Computed values

| formula | symmetry | experiment | theory | remark | heat of formation [eV per atom] |
|---|---|---|---|---|---|
| A15 Cr3Ge | - | - | HSE06 | - | 0.69 |
| Ba3NbSn2O9 | P-3m1 | - | mBEEF | doubtful: it includes the strain energy of another functional's geometry | -2.64 |
| orthorhombic Cd1 In1 Pt2 | Pmm2, orthorhombic | - | PBEsol | - | -0.38 |
| tetragonal Ag2 As1 N4 P1 | I-4, tetragonal | - | r2SCAN | - | 0.17 |
| orthorhombic Au1 Li1 | Pmma, orthorhombic | - | PBEsol+D3(BJ) | doubtful | -0.54 |
| CsRbSc2O4 | P-6m2 | - | RPA@r2SCAN | - | -2.92 |
| tetragonal Ir2 La1 Ta2 | I4/mmm, tetragonal | - | HSE06 | - | -0.73 |
| tetragonal Al2 Bi1 P1 | I-42d, tetragonal | - | MS2 | doubtful: it includes the strain energy of another functional's geometry | -0.30 |
| orthorhombic La2 Ni8 Pt1 Si1 | Immm, orthorhombic | - | HSE06 | - | -0.46 |
| tetragonal Li2 P1 Rb1 Se4 | I-42m, tetragonal | - | PBEsol | - | -0.81 |
| orthorhombic Ba2 S1 Se3 Te2 | Fmm2, orthorhombic | - | PET-OMAD-S (machine-learned potential) | - | -1.06 |
| monoclinic antimony sulfide | P2_1/m, monoclinic | Sb2S3 (antimonite, Pnma): formation enthalpy -34.656 kcal/mol (298 K) | r2SCAN | - | -0.27 |
| cubic H6 Pd1 Rb2 | Fm-3m, cubic | - | r2SCAN+SOC | doubtful: it includes the strain energy of another functional's geometry | -0.29 |
| tetragonal Hf2 Mg2 Ti1 | I4/mmm, tetragonal | - | PBEsol | - | 0.02 |
| Cs3CdH5 | I4/mcm | - | MACE-MPA-0 (machine-learned potential) | - | -0.24 |
| orthorhombic C1 N3 Nb2 Ti2 | Imm2, orthorhombic | - | r2SCAN | - | -1.40 |